| compound | space group | experiment | method | formation energy [eV per atom] |
|---|---|---|---|---|
| FeCrO3 | C2/m | - | r2SCAN meta-GGA | -2.04 |
| monoclinic B4 Ge2 Hg2 O11 | C2, #5 | - | DFT (PBE) | -1.77 |
| monoclinic nickel platinum oxide Ni5Pt2O10 | C2/m, #12 | - | r2SCAN+U | -0.94 |
| cubic vanadium platinum carbide V3PtC | Pm-3m, #221 | - | r2SCAN meta-GGA | -0.54 |
| elpasolite Cs2NaYBr6 | Fm-3m, #225 | - | DFT (PBE) | -1.86 |
| trigonal Li2 N2 Si1 | P-3m1, #164 | - | r2SCAN meta-GGA | -0.78 |
| hexagonal intermetallic U2Hf3Ga3 | P6_3/mcm, #193 | - | r2SCAN meta-GGA | -0.28 |
| orthorhombic barium lutetium thorium oxide BaLu2ThO6 | Pmn2_1, #31 | - | HSE06 hybrid DFT | -3.53 |
| rhombohedral manganese ditelluride | R-3m, #166 | MnTe2 (Pa-3): formation enthalpy = -125.6 kJ/mol | r2SCAN meta-GGA | -0.40 |
| monoclinic Bi1 S2 Sb2 | C2/m, #12 | - | r2SCAN+D4 | -0.25 |
| tetragonal thallium magnesium tin selenide Tl2MgSnSe4 | P4_2/mcm, #132 | - | r2SCAN+rVV10 | -0.69 |
| triclinic In2 Ni7 O26 Si8 | P1, #1 | - | HSE06 hybrid DFT | -2.26 |
| tetragonal tantalum tungsten arsenide Ta3W6As | P4/nmm, #129 | - | r2SCAN meta-GGA | -0.15 |
| monoclinic intermetallic Gd6PdGa3 | C2/m, #12 | - | r2SCAN meta-GGA | -0.57 |
| monoclinic lithium manganese oxide LiMnO3 | C2/m, #12 | - | HSE06 hybrid DFT | -1.48 |
| cubic rubidium hexafluorogermanate | - | - | HSE06 hybrid DFT | -2.88 |